Calculated properties

formula	space group	case	theory	remark	result
gaseous SnF3(NH2)	-	name: amidotrifluorotin	binary-encounter-Bethe (BEB) theory on Hartree-Fock orbitals with an ωB97M-V threshold	not checked against measurements	total electron-impact ionization cross section at 100 eV 7.73 Å²; total electron-impact ionization cross section at 200 eV 6.90 Å²; total electron-impact ionization cross section at 500 eV 4.45 Å²; total electron-impact ionization cross section at 1000 eV 2.80 Å²
low-density amorphous InGaZnO4 (5.24 g/cm³)	-	O atom (bonded to 1 In and 2 Ga at 1.82 to 2.24 Å), defect-free, quenched sample 6	LAK on r2SCAN geometries	such values missed their lab check; a learned potential made the glass	quadrupole coupling C_Q of ¹⁷O 4.71 MHz
H-terminated Si(001)-(2×1) under −3.0% in-plane strain	-	reaction SiCl2(g) + H* → SiHCl2* (insertion in a surface bond) at a surface Si atom, 2.22 nm² cell	transition-state theory on ωB97M-V//r2SCAN+rVV10	not checked against measurements	log10 of the rate constant of crossing the barrier in s⁻¹ (from the adsorbed state, 800 °C) 9.1; log10 of the rate constant of crossing the barrier in s⁻¹ (from the adsorbed state, 1000 °C) 9.6
gas-phase dissociative ionization e⁻ + tBuCOOH → CH3C(CH2)(CH3)C(O)OH⁺ (rearranged) + H + 2 e⁻	-	parent molecule: pivalic acid	r2SCAN-D4//ωB97X-D3(BJ)	-	thermochemical threshold energy at 0 K 10.78 eV
BuPO3H2 adsorbed on amorphous SiO2 with 2.1 OSiMe3 and 2.1 OH per nm²	-	coverage 0.69 per nm², intact	r2SCAN+rVV10	one small patch, and a learned potential made the glass; the surface is metastable, as it has a lower form	deformation energy of the surface 0.35 eV; deformation energy of the adsorbate 0.11 eV; interaction energy of the deformed adsorbate and surface -1.94 eV; nonlocal dispersion term of the adsorption energy -0.54 eV
cubic ruthenium	Fm-3m, #225	Li_Ru at the (111) intrinsic stacking fault	PBEsol on rescaled r2SCAN geometries (VASP)	not checked against measurements	segregation energy (on the site nearest the fault plane, negative if bound) 0.172 eV; segregation energy (on the lowest site near the fault, negative if bound) -0.099 eV
gaseous WO2(NMe2)2	-	-	PBE0-D3(BJ)	-	dipole moment 5.03 D; HOMO energy -6.64 eV; calculated HOMO-LUMO gap 5.77 eV; zero-point energy 448.4 kJ/mol; standard entropy at 298 K 463 J/(mol K); harmonic wavenumber of the strongest infrared band 1006 cm-1
hexagonal niobium disilicide	P6222, #180	randomly located silicon vacancy defects (V_Si), 5.8 per 100 lattice sites, or 9% of the Si sites	PBEsol	-	shortest distance from Nb to the nearest Nb 3.02 Å; shortest distance from Nb to the nearest Si 2.55 Å; shortest distance from Si to the nearest Si 2.46 Å
amorphous In-Ga-Zn oxide (In:Ga:Zn = 5:1:6)	-	O atom (neighbours Zn at 1.97 Å (which has 4 O), Zn at 1.97 Å (4 O), In at 2.08 Å (5 O), Zn at 2.19 Å (5 O)), defect-free, quenched sample 2, 1 eV broadening, energy scale calibrated to ZnO's measured peak	r2SCAN with a full core hole	not checked against measurements; a learned potential made the glass	peak cross-section of the O K-edge absorption (1st of 4 peaks) 0.83 Mb; peak cross-section of the O K-edge absorption (2nd of 4 peaks) 0.87 Mb; peak cross-section of the O K-edge absorption (3rd of 4 peaks) 0.52 Mb; peak cross-section of the O K-edge absorption (4th of 4 peaks) 0.36 Mb
monoclinic hafnium oxide	-	complex formed by a vacant oxygen site and zirconium on the hafnium site, on the O site with 3 Hf neighbours at a mean 2.08 Å, net spin 0 μB at charge +2 and 1 μB at charge +1	HSE06	the host also self-traps holes; such barriers missed their lab check, and real ones can be far lower	classical capture barrier from the configuration-coordinate curves (hole capture at charge +1) 1.37 eV; Marcus capture barrier (hole capture at charge +1) 1.18 eV
intermediate in the gas-phase exchange of ligands between TaCl5 and Al(CH3)3 to give Ta(CH3)Cl4 and Al(CH3)2Cl	-	singlet, with both the old and the new bonds	PBE0-D3(BJ)//ωB97X-D3(BJ)	not checked against measurements	enthalpy at 298 K relative to the separated reactants -82.8 kJ/mol
gas-phase dissociative electron attachment e⁻ + IrMeCl3 → IrMeCl2 + Cl⁻	-	-	ωB97M-V//ωB97X-D3(BJ)	not checked against measurements	thermochemical threshold energy at 0 K -1.25 eV